{"compound": "monoclinic HfCrScO5", "space_group": "Cc", "method": "GGA-PBE", "largest atom-resolved magnetic moment [μB]": 2.36, "net magnetization [T]": 0.00, "ferromagnetic stabilization energy relative to the lowest competing magnetic order [meV per magnetic atom]": -1}
{"compound": "triclinic Mn4AsBr5", "space_group": "P1", "method": "r2SCAN+U", "largest atom-resolved magnetic moment [μB]": 4.47, "net magnetization [T]": 0.00, "ferromagnetic stabilization energy relative to the lowest competing magnetic order [meV per magnetic atom]": -11}
{"compound": "rhombohedral Ga2Co4FeMo", "space_group": "R-3m", "method": "r2SCAN meta-GGA", "largest atom-resolved magnetic moment [μB]": 3.03, "net magnetization [T]": 0.97, "magnitude of the spin polarization at the Fermi level [%]": 99, "ferromagnetic stabilization energy relative to the lowest competing magnetic order [meV per magnetic atom]": 45}
{"compound": "NbVCo2Sn2", "space_group": "P63/mmc", "method": "r2SCAN meta-GGA", "largest atom-resolved magnetic moment [μB]": 1.86, "net magnetization [T]": 0.00, "magnitude of the spin polarization at the Fermi level [%]": 0.0, "ferromagnetic stabilization energy relative to the lowest competing magnetic order [meV per magnetic atom]": -55}
{"compound": "orthorhombic Ti2FeO6", "space_group": "Fddd", "method": "r2SCAN+U", "largest atom-resolved magnetic moment [μB]": 3.35, "net magnetization [T]": 0.00, "ferromagnetic stabilization energy relative to the lowest competing magnetic order [meV per magnetic atom]": -7.9}
{"compound": "rhombohedral FeF3", "space_group": "R3", "method": "r2SCAN+U", "largest atom-resolved magnetic moment [μB]": 4.08, "experiment": "FeF3 (pyrochlore, Fd-3m): ordered moment = 3.32 μB (for Fe, neutron diffraction)"}
{"compound": "tetragonal VCrCs2F6", "space_group": "I4/mmm", "method": "r2SCAN+U", "largest atom-resolved magnetic moment [μB]": 3.12, "net magnetization [T]": 0.00, "ferromagnetic stabilization energy relative to the lowest competing magnetic order [meV per magnetic atom]": -19}
{"compound": "monoclinic Th2FeS5", "space_group": "C2/c", "method": "r2SCAN meta-GGA", "largest atom-resolved magnetic moment [μB]": 3.39, "net magnetization [T]": 0.00, "ferromagnetic stabilization energy relative to the lowest competing magnetic order [meV per magnetic atom]": -62}